Calculated properties

Crystal	Symmetry	Case	Method	Remark	Result
tetragonal Ba2BiPbS6	P4/mmm, No. 123	-	DFT-LDA	-	DOS within ~0.2 eV of EF 0.441 states/eV per atom
W3VS6Se2	P3m1	at 4 GPa	HSE03	-	magnetic moment 0.08 Bohr magnetons per atom
V2GaSi	P63/mmc	-	BEEF-vdW	-	DOS within ~0.2 eV of EF 0.935 states/eV per atom
orthorhombic Ba3Ge2Si2	Immm, No. 71	-	GGA-PBEsol	-	mean atomic volume 28.5 Å^3/atom
TaCo	Pm-3m	-2% biaxial strain in the (001) plane	HSE	not the ground state	DOS within ~0.2 eV of EF 0.208 states/eV per atom; spin polarisation of the electronic states near the Fermi level 25.82 %; highest spin moment of any atom 1.860 μ_B
tetragonal Y2TiIr3	P4/mmm, No. 123	-	DFT-LDA	-	DOS within ~0.2 eV of EF 0.493 states/eV per atom
tetragonal Ti2IrRhCo2Al2	P-4m2, No. 115	-	PET-OMat-S (machine-learned potential)	-	mean atomic volume 13.5 Å^3/atom
Co7Ag	P-6m2	-	r²SCAN	-	calculated bandgap 0.00 eV
C2Si3	Imma	at 4.5 GPa	HSE	-	calculated bandgap 0.00 eV
MnC4N6	P42/mnm	-	PBEsol+SOC	not the ground state	magnetic moment 0.45 Bohr magnetons per atom
orthorhombic YNi2B2	Fddd, No. 70	uniaxially strained by +1% along [001]	r²SCAN	-	largest Y–ligand distance in the first coordination shell 3.564 angstrom; mean transverse strain ε_trans -0.416 %
orthorhombic tungsten tetraboride	Immm, No. 71	shear strain of +2.25% between the [100] and [010] directions	HSE	-	calculated bandgap 0.00 eV
monoclinic La2Y2PtCu3	Cm, No. 8	-	HSE	doubtful: it includes the strain energy of another functional's geometry	heat of formation -0.49 eV/atom
monoclinic Sr2GeS3	C2/c, No. 15	-	SevenNet-l3i5 (machine-learned potential)	-	heat of formation -1.46 eV/atom
rhombohedral VAu	R-3m, No. 166	-	PBEsol+SOC	doubtful: it includes the strain energy of another functional's geometry	ΔE relative to P21/m 169.2 meV per atom
CsCl-type caesium bromide	Pm-3m, No. 221	(110)-plane biaxial strain: -0.8%	DFT-LDA	-	conduction-band effective mass 0.49 m₀